Simulation summary

At the DFT (PBEsol) level, MnAl2O4 spinel in Fd-3m shows a volume of 9.8 Å³/atom.

At the HSE06@PBE level, SiGeN2O in Cc (-2% uniaxial strain along [100]) shows a calculated electronic band gap of 5.35 eV.

According to rVV10, In4 S2 Se1 Te1 in P3m1 has a formation energy per atom of -0.47 eV per atom.

At the DFT (PBEsol) level, Mg1 O5 Zn4 in P63mc shows a formation energy per atom of -1.73 eV per atom.

At the DFT (PBE) level, LaYAl2O6 in P4/mmm shows a formation energy per atom of -3.22 eV per atom.

According to DFT-LDA, Li1 Pd7 in Fm-3m has a calculated density of 11.30 g/cm³, an average nearest-neighbor distance of 2.693 angstrom, a unit-cell parameter a of 7.617 angstrom and an average nearest-neighbor distance at the 12-coordinate Pd site of 2.693 angstrom.

At the DFT (PBEsol) level, Cs1 I6 Pt1 Rb1 in F-43m shows a νH of 0.285, a polycrystalline longitudinal sound velocity of 1.893 km/s, a S-wave velocity of the polycrystalline material of 1.039 km/s and a Debye temperature ΘD from the average sound velocity of 101.5 K.

At the r²SCAN+rVV10 level, Mo3 S6 Se2 W1 in Cm (pressure: 6 GPa) shows a calculated Eg^dir of 1.503 eV.

According to SCAN, Mo1 Se5 Zr1 in I4mm has an average DOS within approximately ±0.2 eV of the Fermi level of 0.595 states/eV per atom.

At the DFT (PBE) level, Ge1 O4 Si1 in P21 (remark: doubtful) shows a harmonic mean of the directional hole effective masses of 3.436 mₑ.

According to DFT (PBEsol), a free-standing 2D crystal of Ge1 S8 Sn3 (uniaxially strained by +3% along a shortest lattice vector, transverse dimensions unchanged) has an average nearest-neighbor distance of 2.505 angstrom, a geometric thickness (center to center of the outermost atoms) of 3.002 angstrom, a shortest S–neighbor distance in the first coordination shell of 2.389 angstrom and a maximum distance from S to its first-shell neighbors of 2.584 angstrom.

At the DFT (PBEsol) level, a free-standing 2D crystal of Hf1 Se2 Te2 V1 (+2% uniaxial strain along the shortest lattice vector) shows a magnetic moment of 0.23 μ_B/atom.

According to DFT (PBEsol), Mg1 O2 Zn1 in P3m1 (-4.5% (0001) biaxial strain, out-of-plane dimension fixed) has a ΔE vs. the undeformed cell of 52.74 meV per atom and a mean in-plane stress σ∥ (positive = tensile) of -16.93 GPa.

According to r2SCAN meta-GGA, Hf1 O8 Sn3 in Cmmm (pressure: 1.5 GPa) has a conduction-band effective mass of 0.23 mₑ.

According to WC+SOC, ZrNbN2 in P-6m2 (+0.5% biaxial strain in the (0001) plane) has an average DOS within approximately ±0.2 eV of the Fermi level of 0.397 states/eV per atom and a Fermi-surface average of vF of 4.211 10⁵ m/s.

According to DFT (PBEsol), Al4 As1 Sb3 in P-43m has a conduction-band effective mass of 0.17 mₑ.